We ran DFT (PBEsol) on rhombohedral ordered Mg0.5Cd0.5Sn0.5Ge0.5O3 (space group R3) ((0001) in-plane biaxial strain of -3%) and found that its CBM effective mass is 0.24 m₀. We ran DFT (r2SCAN) on tetragonal RuCo2 (space group I4/mcm) and found that its average DOS within approximately ±0.2 eV of the Fermi level is 0.685 states/eV per atom, its DOS spin polarization near EF is -9.65 % and its maximum site-projected spin moment is 1.937 Bohr magnetons. We ran rSCAN on rhombohedral ordered Ti0.5Hf0.5C (space group R-3m) and found that its atomic volume is 11 A^3/atom. When orthorhombic ordered CdS0.25Se0.5Te0.25 (space group Pmm2) is calculated with DFT (PBEsol), the directionally averaged hole effective mass (harmonic mean) is 0.140 m₀.